InSn2SbSe5 (space group Cmc21), nanosheet, 1 layer / LDA / ionization energy 5.01 eV
BiCaBaBr (space group R-3m), (10-11) face, 9.0 Å film / HSE / electron affinity 1.96 eV
Pt2Rh4Sc2B (space group I4/mmm), neutral Pt_Rh defect, 36-atom cell, from the pure elements / HSE (remark: doubtful: it includes the strain energy of another functional's geometry) / defect formation energy -0.43 eV
Sb2SeTe2 (space group P2/m) / rVV10 (remark: doubtful: it includes the strain energy of another functional's geometry) / energy of formation -0.13 eV/atom
Fe6SiGe2 (space group P31m), neutral v_Fe defect (4-fold site), 27-atom cell / r²SCAN / density of states within about 0.4 eV of the Fermi level 0.519 states/eV per atom / spin polarisation near the Fermi level -54.53 % / net spin moment of the cell 37.91 μB / largest spin moment on one atom 2.691 μB
β-Mn-type Al2Mo3C, Ag_Mo defect, 1 in 12 / MACE-MPA-0 (machine-learned potential) / substitution energy 1.71 eV
BiSc3Te2 (space group Immm), (001) face, 6.2 Å film / optB86b-vdW (remark: doubtful: it includes the strain energy of another functional's geometry) / surface energy 0.89 J/m2
HfLaBa2O6 (space group C2/m), Nb_Hf defect, 1 in 4 / HSE / substitution energy -1.56 eV
Sn3TaSSe7 (space group Pm), nanosheet, 2 layers / optB88-vdW / cleavage energy 0.36 J/m2
MoRu5 (space group P-6m2), W substituting for Mo, 16.7% W / GGA-PBEsol / density of states within about 0.4 eV of the Fermi level 0.900 states/eV per atom
B20 RuGe, Cr_Ru defect, 1 in 16 / HSE / computed gap between filled and empty levels 0.000 eV / net spin moment of the cell 2 μB / largest spin moment on one atom 3.311 μB
InAlP2 (space group Cm), As substituting for P (site 1 of 6), 1 in 18 / MACE-MPA-0 (machine-learned potential) / substitution energy 0.14 eV